crystal, space group, method, result
LiAlGe, F-43m, DFT (r2SCAN), nearest neighbours (Al–Ge) 2.58 Å; nearest neighbours (Li–Ge) 2.58 Å
hexagonal Zr3Cu4P2, "P-62m, hexagonal", DFT (r2SCAN), nearest neighbours (Cu–P) 2.42 Å; nearest neighbours (Cu–Cu) 2.50 Å; nearest neighbours (Zr–Cu) 2.61 Å
C15H12N4O, P-1, r2SCAN+rVV10 shifted to the HSE06 gap, refractive index at long wavelengths 1.89; electronic permittivity 3.57; refractive index at 589 nm 1.97; birefringence at long wavelengths 0.526; birefringence at 589 nm 0.618; Abbe number 14
orthorhombic Rb2Cu2SeS, "Amm2, orthorhombic", r2SCAN with spin–orbit coupling, r2SCAN gap with the coupling 1.75 eV
orthorhombic Y3Pt5, "Cmmm, orthorhombic", DFT (r2SCAN), "electrons per atom (filled shells, Y 4d) 2.0; band centre from the Fermi level (filled shells, Y 4d) -3.40 eV; electrons per atom (filled shells, Pt 5d) 9.0; band centre from the Fermi level (filled shells, Pt 5d) -3.22 eV"
monoclinic Ba2SiSe2S2, "P21/m, monoclinic", r2SCAN+rVV10, gap slope with pressure -65.8 meV/GPa; calculated gap slope with log volume 2.01 eV; calculated least direct gap slope with log volume 1.95 eV; hydrostatic bulk modulus 30.6 GPa
monoclinic Sr15Pd5O24, "C2, monoclinic", DFT (r2SCAN), hole mass (along a) 16 m_e
hexagonal Cs3Al2H9, "P63/mmc, hexagonal", DFT (r2SCAN), r2SCAN gap without the coupling 3.82 eV
Li2Mg3GeSi, R3m, DFT (r2SCAN), electron density of states mass 0.66 m_e; effective density of conduction states at 300 K 1.3e+19 per cm³; distance to the next conduction band 0.70 eV; hole mass 0.34 m_e; hole density of states mass 1.8 m_e; effective density of valence states at 300 K 6.2e+19 per cm³
NdTaO4, P2/c, DFT (r2SCAN), hole mass (at 3° from [10−1]) 1.2 m_e; hole mass (along b) 3.0 m_e; hole mass (along [101]) 3.7 m_e
YAgO2, Pnma, hybrid DFT (HSE06), calculated least direct gap 2.94 eV; calculated band gap with spin-orbit coupling 2.94 eV
hexagonal Ti6BeSb2, "P-62m, hexagonal", DFT (r2SCAN), states at the Fermi level per eV per atom of its element (Ti 3d) 0.82; states at the Fermi level per eV per atom of its element (Sb 5s) 0.003; states at the Fermi level per eV per atom of its element (Sb 5p) 0.054
triclinic BaFe(SO4)2, "P-1, triclinic", hybrid DFT (HSE06), calculated band gap 4.2 eV
Nd3AgSiSe7, P63, r2SCAN+rVV10, electron mass (in the ab plane) 1.1 m_e; electron mass (along c) 0.60 m_e
tetragonal Y2ZrIr4Ga3, "P-4m2, tetragonal", DFT (r2SCAN), volume 19 Å³ per atom
monoclinic LaBS3O12, "C2/c, monoclinic", DFT (r2SCAN), nearest neighbours (S–O) 1.44 Å; nearest neighbours (B–O) 1.45 Å; nearest neighbours (La–O) 2.40 Å
Zr4TaGa3, I4/mcm, DFT (r2SCAN), "electrons per atom (filled shells, Ga 4p) 2.5; band centre from the Fermi level (filled shells, Ga 4p) -2.16 eV"
tetragonal FrSn2Cl5, "I4/mcm, tetragonal", r2SCAN+rVV10 shifted to the HSE06 gap, refractive index at 589 nm (across c) 2.11; refractive index at 589 nm (along c) 2.03
tetragonal MnInBr2F, "P4/mmm, tetragonal", r2SCAN+U+rVV10, electron mass (in the ab plane) 0.32 m_e; electron mass (along c) 0.16 m_e
monoclinic Sr3BrCl5, "C2/m, monoclinic", hybrid DFT (HSE06), calculated least direct gap 6.28 eV; calculated band gap with spin-orbit coupling 6.25 eV
hexagonal Sc3Zr3CuTe2, "P-62m, hexagonal", DFT (r2SCAN), mean Bader charge (Sc) 1.33 e; mean Bader charge (Zr) 0.61 e; mean Bader charge (Cu) -2.12 e; mean Bader charge (Te) -1.85 e
Sc2Co2Ge2C, C2/m, DFT (r2SCAN), field gradient Vzz (C) -2.99 ×10²¹ V/m²; field gradient's asymmetry (C) 0.44
tetragonal Cs2CuFeBr6, "I4/mmm, tetragonal", r2SCAN+U+rVV10, electron mass (in the ab plane) 5.1 m_e; electron mass (along c) 0.26 m_e
Sr3RhAu2, Pnma, DFT (r2SCAN), states at Fermi level with spin-orbit coupling 0.56 per eV per atom
orthorhombic HfNbMo, "Imma, orthorhombic", DFT (r2SCAN), permittivity at 633 nm (ε1) 2.6; permittivity at 633 nm (ε2) 36
triclinic C16H22STi, "P-1, triclinic", r2SCAN+rVV10, electron density of states mass 14 m_e; effective density of conduction states at 300 K 1.3e+21 per cm³; distance to the next conduction band 0.00 eV; hole density of states mass 15 m_e; effective density of valence states at 300 K 1.5e+21 per cm³; distance to the next valence band 0.23 eV
monoclinic La8Ag2Au, "C2/m, monoclinic", DFT (r2SCAN), unscreened plasma energy of free electrons 2.36 eV; least unscreened plasma energy over polarisations 2.06 eV; lowest plasmon 11.07 eV; plasmonic quality −ε1/ε2 at 633 nm 0.62; sunlight absorbed by an opaque piece 33 %; daylight through a 10 nm film 24 %
orthorhombic Y5Ge6, "Cmmm, orthorhombic", DFT (r2SCAN), calculated band gap 0.0 eV
VO2Te, C2/m, r2SCAN+U+rVV10, mean Bader charge (V) 2.17 e; mean Bader charge (O) -1.14 e; mean Bader charge (Te) 0.12 e
Co4RhIr3, C2/m, DFT (r2SCAN), largest spin moment within a sphere 2.04 μB
orthorhombic La3ScAu2, "Ibam, orthorhombic", DFT (r2SCAN), width of hyperbolic range 0.00 eV; mean interband ε2 from 800 to 2500 nm 32
orthorhombic Gd2UN4, "Pbam, orthorhombic", DFT (r2SCAN), calculated band gap 1.3 eV